Calculated properties

N_O with an additional F near the a-SiO₂/a-InGaZnO₄ interface, model 2, 3.5 Å into the a-InGaZnO₄ from interface 1; r²SCAN (remark: one site in one model; a metastable level in HSE06; the glass itself may hold the carrier; its depth differs with its charge; the same calculation in HSE06 missed its lab check); -1/-2 CTL referenced to the VBM of amorphous InGaZnO₄: 0.56 eV
a-InGaZnO (In:Ga:Zn = 4:1:1), O atom (bonded to 3 In; 2.78 Å from the defect) at an O vacancy holding one H (charge +1; as H on metal; the missing O was bonded to 4 In; nearest metals In at 2.1 Å, In at 2.3 Å, In at 2.5 Å, In at 2.6 Å and Ga at 3.3 Å); r²SCAN (remark: such values missed their lab check; a learned potential made the glass); C_Q (e²qQ/h) of ¹⁷O: 5.71 MHz; asymmetry parameter of the nuclear quadrupole interaction: 0.34
germanium, complex of S at a substitutional site and S at a substitutional site, q = +2, D3d, experimental lattice constants; HSE06; average S–Ge bond length (3 bonds) for the second of the defect's two S atoms (64-site supercell, single k-point): 2.380 Å; average distance between one of the two defect S atoms and 3 neighboring Ge atoms (64-site supercell, single k-point): 2.380 Å
the gas-phase ion-pair formation e⁻ + In(NH2)(NHtBu)2 → In(NHtBu)2⁺ + NH2⁻ + e⁻; B2GP-PLYP-D3(BJ)//ωB97X-D3(BJ) (remark: not checked against measurements); thermodynamic threshold energy at 0 K: 8.26 eV
Σ51 (551)[1-10] symmetric tilt grain boundary in fcc Cu, mode I loading normal to the GB, 0 K, lateral lattice clamped, bicrystal with 48 sites, narrowest span 2.5 Å, interboundary distance 12 Å, 450 eV cutoff; r²SCAN (remark: a rearranged structure's, as its atoms slid first); mean lateral stress at the peak normal stress (tension positive): 16.6 GPa; shear stress on the boundary plane at the highest normal stress: 0.0 GPa
amorphous InGaZnO4 with 6.9 OH per nm², surface Ga atom (bonded to 4 O, and to N of the adsorbate; 0.8 Å below the adsorbate-free surface's top heavy atom) beside intact adsorbed Hf(NEtMe)4, coverage 0.43 per nm²; r²SCAN on r²SCAN+rVV10 geometries (remark: one small patch, and a learned potential made the glass; the surface is metastable, as it has a lower form; at best metastable, as a reacted form is lower); Ga Bader charge (ground state): 1.89 e; q_Bader(Ga) with the core hole (hole charge included): 2.26 e
molybdenum monophosphide (P6̄m2), vacancy-assisted Bi migration, on the P sublattice, in a pair with one P vacancy; PBEsol on r²SCAN geometries (remark: not checked against measurements); binding energy of the solute–vacancy pair (positive values mean binding): 0.17 eV
hydroxylated (1̄11) face of monoclinic-phase HfO₂ bearing 2.3 terminal and 2.3 bridging OH groups per square nanometer, C atom (bonded to 3 H and C; one of 6 alike) of intact adsorbed Mo(NtBu)2(NMe2)2, areal coverage of 0.57 per square nanometer; r²SCAN ΔSCF on r²SCAN+rVV10 geometries (remark: its lab check passed, but had no case like this); C 1s core ionization energy (relative to the vacuum level of the surface with no adsorbate, calibrated using one experimental peak): 289.79 eV
a-SiO₂ with 4.1 surface OH sites per nm², band of the antisymmetric C-H stretch of CH3 bonded to N (mixed with the symmetric C-H stretch of CH3 bonded to C; antisymmetric C-H stretch of CH2 bonded to C and N; the lower in wavenumber of 2 such; one mode per cell) at the reacting site after the step (O)2Hf(NEtMe)2* + H2O → (O)2Hf(NEtMe)(OH)* + HNEtMe (earlier: Hf(NEtMe)4 binds at O-H and loses NEtMe as HNEtMe, then the grafted group loses NEtMe as HNEtMe to another O-H), cell area 1.5 nm²; PBEsol (remark: not checked against measurements; one small patch, and a learned potential made the glass; the product may have lower forms; rough, from few k-points); infrared intensity per cell, sum of the two in-plane polarizations: 2.3 km/mol
Ga-Zn-O in the amorphous phase (Ga:Zn at. ratio 2:1), O atom (bonded to 2 Ga and 2 Zn; 2.76 Å from the defect) at interstitial H (charge -1; as a hydroxyl; nearest metals Ga at 2.4 Å, Zn at 2.7 Å, Ga at 2.8 Å, Ga at 3.0 Å and Ga at 3.0 Å); r²SCAN (remark: not checked against measurements; a learned potential made the glass; metals trap two of the electrons; without the cell's charged background, about 0.2 eV higher per unit of positive charge; with the core hole its sign may differ); initial-state ΔBE(O 1s) vs. the O mean in the defect-free film: -0.10 eV; initial-state O 1s core-level binding energy shift relative to the same atom in the defect-free structure: 0.08 eV
gas-phase dissociative ionization e⁻ + PdH(hfac) → Pd(hfac)⁺ + H + 2 e⁻, hfac: hexafluoroacetylacetonato; ωB97M-V//ωB97X-D3(BJ) (remark: not checked against measurements); thermodynamic threshold energy at 0 K: 10.97 eV
amorphous In-Zn oxide (In:Zn = 1:5), O atom (bonded to 1 In and 3 Zn; 3.74 Å from the defect) at interstitial H (charge +1; as a hydroxyl; nearest metals Zn at 2.2 Å, Zn at 2.4 Å, Zn at 2.5 Å, Zn at 2.6 Å and Zn at 3.0 Å); HSE06 on r²SCAN geometries (remark: such values missed their lab check; a learned potential made the glass; includes a lasting rearrangement of the glass); C_Q (e²qQ/h) of ¹⁷O: -0.89 MHz
SiH₂I adsorbed on the Ni/Si-terminated (111) surface of NiSi precovered with 1.9 dmap per nm², 1.54 nm² cell, dmap: 1-dimethylamino-2-propoxide; rev-vdW-DF2 (remark: this method missed its lab check on clean surfaces; the layer has a lower arrangement that the search missed); formation energy relative to SiH₄(g), HI(g) and H₂(g): -1.84 eV
protonolysis reaction IrF₆(g) + H₂O₂(g) → Ir(OOH)F₅(g) + HF(g); PBE0-D3(BJ) on a saddle from the learned potential OrbMol-v2 (remark: not checked against measurements; DFT didn't confirm this saddle; strong spin-orbit coupling is left out); ΔEel(TS) vs. isolated reactants for the S = 1/2 path: 98.1 kJ/mol
aqueous reduction reaction [WOF(OH)₃]⁻ + H₂O + H⁺ + e⁻ ⟶ [WF(OH)₄(H₂O)]⁻; PBE0-D3(BJ)/SMD//B3LYP-D4 with 12 explicit outer waters (remark: the method's mean absolute error on like measurements is 0.19 V); standard half-cell reduction potential versus SHE: -1.01 V
gas-phase reaction CoCp2 + SiF(OSiH3)3 → CoCpF + Si(OSiH3)3(cyclo[CHCHCHCHCH]), second reactant: a molecular model of a fluoride; surface modeled: silica; ωB97M-V//ωB97X-D3(BJ) (remark: not checked against measurements; the saddle lies below the separated products); ΔH‡ for the quartet channel at T = 298 K referenced to the isolated reactants: 127.8 kJ/mol
bare (111)-oriented aluminum surface, F atom (bonded to W, and to Al of the surface; one of 3 alike) of intact adsorbed WF6, areal coverage of 0.91 per square nanometer; RPBE ΔSCF on r²SCAN+rVV10 geometries (remark: not checked against measurements; partly dissociated, with a bond stretched by over 18%; at best metastable, as a reacted form is lower); F 1s BE shift (after adding the work function of the surface without adsorbates, reference: F attached to W in WF₆ vapor): -4.15 eV
hafnium(III) nitride (Fm3̄m), interstitial Ga diffusion; r²SCAN (remark: not checked against measurements); relative energy of the true interstitial configuration, referenced to the most stable configuration with the atom on a host site: 3.38 eV
anatase titanium(IV) oxide (I4₁/amd), Ti vacancy, total magnetic moment 1 μB for q = -1 and 0 μB for q = -2, metastable configuration at q = -1; HSE06 (remark: one charge is never the lowest (negative U)); transition level ε(1-/2-) measured from the VBM: 1.85 eV; transition level ε(1-/2-) measured down from the CBM: 1.82 eV
zircon (ZrSiO₄), interstitial B atom; r²SCAN with HSE06 band edges (remark: a lower state may be missing; a charge may not be stable; such peaks were too low in GaN); luminescence peak if a centre of charge -2 captures a hole radiatively: 4.09 eV
Ga-Zn-O in the amorphous phase (Ga:Zn at. ratio 1:5), Zn atom (bonded to 4 O at 1.95 to 2.05 Å), quenched, defect-free, sample ID 5; r²SCAN with semicore states (remark: such values missed their lab check; a learned potential made the glass); ⁶⁷Zn NMR quadrupolar coupling parameter C_Q: 23.6 MHz
HfZrO4 (Pc), W on Hf's site next to interstitial H, polar orthorhombic phase, Hf and Zr in alternate (001) planes, charge -2, spin 1/2, about C1 symmetry, nucleus: Zr with 7 O at 2.05 to 2.22 Å, 3.44 Å from the atom with the most spin; DD-PBE0 on HSE06 geometries (remark: hardly checked against measurements for such a metal; the isotropic part is numerically unsure by about 3 MHz; the isotropic part lacks core polarization); ⁹¹Zr isotropic hyperfine coupling constant: -10.8 MHz
bare (0001) surface of α-Al₂O₃, band of the C-H stretch of CH3 bonded to Si (the lower in wavenumber of 2 such; one mode per cell) at the reacting site after the step SiMe3Cl → SiMe3* + Cl*, cell area 1.4 nm²; rev-vdW-DF2 (remark: other bonds also changed, which the equation doesn't show; the product may have lower forms); d_avg of the bonds involved in the stretching mode: 1.123 Å
polar Pca2₁ phase of HfO₂ with 12.5 cat.% Y and compensating vacancies on 3.12% of O sites, the Y filling adjacent cation planes perpendicular to b in turn, relaxed lattice, Hf₂₈Y₄O₆₂ simulation cell; r²SCAN; one third of the trace of the static dielectric tensor at fixed strain: 22.3; clamped static relative permittivity along a (long axis): 19.7; ε22(0), electronic plus ionic, at fixed strain: 22.8; ε33^S (static, polar axis c): 24.5
a-InGaZnO (In:Ga:Zn = 2:1:2), O atom (bonded to 1 In, 1 Ga and 2 Zn; 3.87 Å from the defect) at interstitial H (charge +1; as a hydroxyl; nearest metals Zn at 2.5 Å, Ga at 2.5 Å, Zn at 2.5 Å, In at 2.7 Å and In at 2.7 Å); r²SCAN (remark: not checked against measurements; a learned potential made the glass; includes a lasting rearrangement of the glass; without the cell's charged background, about 0.2 eV higher per unit of positive charge; with the core hole its sign may differ); initial-state ΔBE(O 1s) vs. the O mean in the defect-free film: 0.31 eV; initial-state O 1s core-level binding energy shift relative to the same atom in the defect-free structure: -0.18 eV
In-Zn-O in the amorphous phase (In:Zn at. ratio 1:2), O atom (neighbours Zn at 1.90 Å (which has 4 O), Zn at 1.94 Å (4 O), Zn at 1.98 Å (4 O), Zn at 1.98 Å (4 O)), non-defective cell, melt-quench realization 5, spectrum broadened by 1 eV, photon energies calibrated using the experimental ZnO peak; r²SCAN with a full core hole (remark: not checked against measurements; a learned potential made the glass); absorption cross-section at the only O K-edge peak: 1.30 Mb
ZrO₂(1̄11) (monoclinic, clean surface), N atom (bonded to 2 C and Ti; one of 2 alike) of intact adsorbed Ti(NMe2)4, areal coverage of 0.75 per square nanometer; HSE06 ΔSCF on r²SCAN+rVV10 geometries (remark: its lab check passed, but had no case like this); N 1s core ionization energy (relative to the vacuum level of the surface with no adsorbate, calibrated using one experimental peak): 402.47 eV
bare bixbyite In2O3(111), Cl atom (in ClF; bonded to F, and to O of the surface) of reacted ClF3 (split into ClF2 (on In and O) and F (on In)), coverage 0.56 per nm²; r²SCAN ΔSCF on r²SCAN+rVV10 geometries (remark: not checked against measurements; other products may be lower); initial-state component of the Cl 2p3/2 binding energy shift with respect to Cl coordinated by 3 F atoms in gaseous ClF₃: -1.26 eV
CuCl₂(s) (C2/m), etch reaction CuCl2(s) + dmpe(g) → CuCl2(dmpe)(g) (dmpe = 1,2-bis(dimethylphosphino)ethane); rev-vdW-DF2//r²SCAN+rVV10 (remark: only r2SCAN+rVV10 has a lab check's verdict); overall reaction energy per removed atom: -0.44 eV
bulk GaP (F-43m) in which 3.12% of the phosphorus sites are occupied by carbon (impurity density 7.7×10²⁰ cm⁻³), periodic dopants in charge state q = 0, undoped lattice parameters from r2SCAN, w/o SOC; LAK on r²SCAN geometries (remark: not checked against measurements); band velocity at EF normalised to the undoped value after correction for band folding by the dopant array: 0.98; spectral weight of the unfolded band at the Fermi surface: 98 %; C band character at EF: 2.3 %; site-projected band weight at the Fermi surface (replaced atom, before doping): 2.3 %
gaseous SiH2MeCl, name: chloro(methyl)silane; G0W0@ωB97X-D3(BJ)//ωB97X-D3(BJ); IE of occupied level 1, numbered from the top with degenerate levels merged: 11.4 eV; IE of occupied level 2, numbered from the top with degenerate levels merged: 11.6 eV; IE of occupied level 3, numbered from the top with degenerate levels merged: 13.0 eV; IE of occupied level 4, numbered from the top with degenerate levels merged: 13.3 eV; IE of occupied level 5, numbered from the top with degenerate levels merged: 13.4 eV; IE of occupied level 6, numbered from the top with degenerate levels merged: 15.0 eV
a-InGaZnO (In:Ga:Zn = 1:3:2), Zn atom (bonded to 4 O; 3.41 Å from the defect) at interstitial H (charge +1; as a hydroxyl; nearest metals Ga at 2.5 Å, Ga at 2.5 Å, Ga at 3.3 Å, Zn at 3.4 Å and Ga at 3.5 Å); HSE06 on r²SCAN geometries (remark: such values missed their lab check; a learned potential made the glass); ⁶⁷Zn NMR quadrupolar coupling parameter C_Q: 25.6 MHz